Simulation summary

According to r²SCAN+rVV10, PtCu3Te2I3 in #156 has a magnetic moment of 0.0 μB per atom.

At the r²SCAN+U level, CrVB2O6 in #148 shows a magnetic moment of 0.5 μB per atom.

At the r2SCAN level, Zr5Cd in P-62m shows a magnetic moment of 0.0 μB per atom.

At the r2SCAN level, RhMgAs in #194 shows a magnetic moment of 0.0 μB per atom.

According to r²SCANh, Zn2Si2AsP3 in C2 has a magnetic moment of 0.0 μB per atom.

At the r2SCAN level, CuCaLiF6 in #148 shows a magnetic moment of 0.0 μB per atom.

At the r²SCAN+rVV10 level, Au3Cs3As2 in #64 shows a magnetic moment of 0.0 μB per atom.

At the r2SCAN level, BiAgBa2 in #225 shows a magnetic moment of 0.0 μB per atom.

According to r2SCAN, LuPb3 in Pmmn has a magnetic moment of 0.0 μB per atom.

At the r²SCANh level, CuOHF in #14 shows a magnetic moment of 0.0 μB per atom.

According to PBE, SnIrSc in #189 has a magnetic moment of 0.0 μB per atom.

At the r2SCAN level, V3Os4Si in Im-3m shows a magnetic moment of 0.3 μB per atom.

According to r²SCANh, SnMgO3 in #12 has a magnetic moment of 0.0 μB per atom.

At the HSE06 level, ZnK2O2 in #72 shows a magnetic moment of 0.0 μB per atom.

According to r2SCAN, LuAgNaF5 in #26 has a magnetic moment of 0.0 μB per atom.

According to r2SCAN, Ti3Sn in Pm-3m has a magnetic moment of 1.0 μB per atom.

At the r2SCAN level, MnSrLi3N3 in #148 shows a magnetic moment of 0.0 μB per atom.

At the r2SCAN level, Nb2ReB2 in P4/mbm shows a magnetic moment of 0.0 μB per atom.

At the r2SCAN level, BiPbMg3 in #156 shows a magnetic moment of 0.0 μB per atom.

According to r2SCAN, Ti2CeO6 in #15 has a magnetic moment of 0.0 μB per atom.

At the r²SCAN+rVV10 level, SnTlF3 in #4 shows a magnetic moment of 0.0 μB per atom.

According to PBE, FeSb2 in #58 has a magnetic moment of 0.0 μB per atom.

According to r2SCAN, Ru4LaSrAs4 in #65 has a magnetic moment of 0.0 μB per atom.

At the PBE level, HfZnF6 in #225 shows a magnetic moment of 0.0 μB per atom.

At the rev-vdW-DF2 level, GeNCl in #156 shows a magnetic moment of 0.0 μB per atom.

At the r2SCAN level, NiTl2F6 in #225 shows a magnetic moment of 0.0 μB per atom.

According to r²SCAN+rVV10, Cs2AgAuCl6 in I4/mmm has a magnetic moment of 0.0 μB per atom.

According to HSE06, Sr2NI in #166 has a magnetic moment of 0.0 μB per atom.

According to r2SCAN, InAg2Lu in #225 has a magnetic moment of 0.0 μB per atom.

According to r2SCAN, Ir4GdB in #65 has a magnetic moment of 1.2 μB per atom.

At the r2SCAN level, Sr2NiAl2O7 in P-421m shows a magnetic moment of 0.0 μB per atom.

According to r²SCAN+rVV10, RbTaO2F2 in P4/mmm has a magnetic moment of 0.0 μB per atom.